First-principles data

LuBi2O4I (space group P4/mmm); r2SCAN, quasi-harmonic to first order; mean linear thermal expansion coefficient at 300 K from r2SCAN: 14.8 10⁻⁶/K; mean linear CTE (300–1000 K, r2SCAN): 15.7 10⁻⁶/K; r2SCAN Grüneisen parameter γ at 300 K: 1.51; isochoric temperature derivative of pressure at 300 K from r2SCAN: 2.95 MPa/K
ruthenium platinum antimonide (Ru$_{4}$Pt$_{4}$Sb) (space group Cmmm); r2SCAN, quasi-harmonic to first order; mean linear thermal expansion coefficient at 300 K from r2SCAN: 8.3 10⁻⁶/K; mean linear CTE (300–1000 K, r2SCAN): 8.7 10⁻⁶/K; r2SCAN Grüneisen parameter γ at 300 K: 2.24; isochoric temperature derivative of pressure at 300 K from r2SCAN: 5.68 MPa/K
Lu$_{2}$H$_{2}$TeSe (space group P3m1); r2SCAN, quasi-harmonic to first order; mean linear thermal expansion coefficient at 300 K from r2SCAN: 11.9 10⁻⁶/K; mean linear CTE (300–1000 K, r2SCAN): 13.7 10⁻⁶/K; r2SCAN Grüneisen parameter γ at 300 K: 1.66; isochoric temperature derivative of pressure at 300 K from r2SCAN: 2.90 MPa/K
LiTaMoO6 (space group P-421m); r2SCAN, quasi-harmonic to first order; mean linear thermal expansion coefficient at 300 K from r2SCAN: 6.9 10⁻⁶/K; mean linear CTE (300–1000 K, r2SCAN): 8.6 10⁻⁶/K; r2SCAN Grüneisen parameter γ at 300 K: 0.84; isochoric temperature derivative of pressure at 300 K from r2SCAN: 2.25 MPa/K
Y$_{2}$ScB$_{4}$N (space group P6$_{3}$/mmc); r2SCAN, quasi-harmonic to first order; mean linear thermal expansion coefficient at 300 K from r2SCAN: 6.9 10⁻⁶/K; mean linear CTE (300–1000 K, r2SCAN): 8.6 10⁻⁶/K; r2SCAN Grüneisen parameter γ at 300 K: 1.39; isochoric temperature derivative of pressure at 300 K from r2SCAN: 3.53 MPa/K